Computed values

β-Ge3N4 in P63/m (+3.6% shear strain between [1-100] and [11-20]) was studied in HSE06, where its computed E_gap equals 3.7 eV. zinc-blende HgTe (-1.2% isotropic strain within the (001) plane) was studied in r2SCAN, where its computed E_gap equals 0.0 eV. When unstrained HgTe (F-43m) is measured, the band gap is 0.0 eV (300 K). GaSb (+0.8% isotropic strain within the (111) plane) was studied in SCAN0, where its computed E_gap equals 1.2 eV. In experiments on unstrained GaSb (zinc blende, F-43m), the band gap is 0.73 eV (300 K, direct). Within HSE06, LaNiAs in P6₃/mmc is found to have a computed E_gap of 0.0 eV. Within LDA, TiRuCu₂ in P4/mmm is found to have a computed E_gap of 0.0 eV. CdZn₅STe₄Se in Cm was studied in r2SCAN, where its computed E_gap equals 1.4 eV. Within HSE06, NaPbIrH6 in P3m1 is found to have a computed E_gap of 2.9 eV. Within vdW-DF3-opt1, Mg3Hf3Ir3InGa2 in Imm2 is found to have a computed E_gap of 0.9 eV. LaPtI in P-3m1 was studied in HSE06+D3(BJ), where its computed E_gap equals 1.4 eV. Within MS1, palmierite-type Ba₃Nb₂O₈ in R-3m is found to have a computed E_gap of 5.3 eV. Sc₂ZrZn₆ in P6/mmm was studied in PBEsol, where its computed E_gap equals 0.0 eV. Within r2SCAN, Sc₂RuNi in P4/mmm (under 10 GPa) is found to have a computed E_gap of 0.0 eV. ScBiO₄ in C2/c (using the YBiO₄ cell parameters) was studied in r2SCAN, where its computed E_gap equals 1.1 eV. Within GLLB-SC, B₄P₂AsSb in Amm2 (under 5 GPa) is found to have a computed E_gap of 0.9 eV. Zr₄CN₃ in Pm was studied in r2SCAN, where its computed E_gap equals 0.0 eV. Within r2SCAN+SOC, RuLiZn₂ in Fm-3m is found to have a computed E_gap of 0.0 eV. Within LDA, ScMgLa₂ in Pmm2 is found to have a computed E_gap of 0.0 eV. Co4GeSi in P4/mmm (on the lattice of Pt4GeSi) was studied in PBEsol+DMFT, where its computed E_gap equals 0.0 eV. Within HSE06+D3(BJ), Te₄Bi₃AsSe₂ in Cm is found to have a computed E_gap of 0.3 eV. Within M06-2X, NaBeAs in P6₃/mmc is found to have a computed E_gap of 4.1 eV. Within HSE06, Be2Hg4TeSe5 in Cm is found to have a computed E_gap of 1.0 eV. Within PBEsol, Si-III (-2.4% isotropic strain within the (001) plane) is found to have a computed E_gap of 0.0 eV. When unstrained Si (BC8, Ia-3) is measured, the band gap is 0.03 eV (direct). Sr3GeN3 in R-3 (on the lattice of Ca3GeN3) was studied in M11, where its computed E_gap equals 4.5 eV. Within HSE06, CsClF₆ in R-3 (-0.8% isotropic strain within the (0001) plane) is found to have a computed E_gap of 4.6 eV. Co₅SbTe₂ in I4/mmm was studied in HSE06, where its computed E_gap equals 0.0 eV. Within evGW@r2SCAN, ordered Mg₀.₂Hg₀.₄Zn₀.₄Se in I-4m2 is found to have a computed E_gap of 1.5 eV. Within PBE0-1/3, ordered Cs₀.₅Rb₁.₅TlAgTe₂ in Pm is found to have a computed E_gap of 3.1 eV. TePI in P3m1 was studied in rVV10, where its computed E_gap equals 0.7 eV. AlPS₂TeSe in P1 was studied in LDA, where its computed E_gap equals 0.8 eV. Within HSE06, CoAlSi in P4/nmm is found to have a computed E_gap of 0.0 eV. AgInGeSe₄ in I-4 ([001] axis strained by +1.5%, remaining dimensions unchanged) was studied in r2SCAN, where its computed E_gap equals 1.3 eV. When unstrained AgInGeSe4 (tetragonal) is measured, the band gap is 1.58 eV. Within r2SCAN, MoCoSi in P-62m (using the TiCoSi cell parameters) is found to have a computed E_gap of 0.0 eV.